{"compound": "VRb2F4", "space_group": "#139", "system": "+0.5% biaxial strain in the (001) plane", "method": "DFT-PBEsol", "net magnetic moment μ [Bohr magnetons per atom]": 0.00}
{"compound": "ZnMnSr2O2Se2", "space_group": "#8", "method": "HSEsol", "net magnetic moment μ [Bohr magnetons per atom]": 0.00}